In2SeS [R3m] by PBE+D3(BJ) → volume per atom 27.5 Å³ per atom
K8SnSi3O12 [Pm] by PBEsol → volume per atom 14.9 Å³ per atom
W2MoN3 [Cm] by PBE → volume per atom 10.3 Å³ per atom
InGaN2 [Cm] by PET-MAD-S 1.6+D3(BJ) (machine-learned potential) → volume per atom 13.2 Å³ per atom
TaMo [Cmmm] by SevenNet-0 (machine-learned potential) → volume per atom 17.0 Å³ per atom
Si7C [R3] by GFN1-xTB (tight binding) → volume per atom 17.3 Å³ per atom
Li3Al2GaO6 [C2/m] by PBE → volume per atom 8.6 Å³ per atom
Ga2AlAsSb2 [Imm2] by PET-MAD-S 1.6 (machine-learned potential) → volume per atom 26.9 Å³ per atom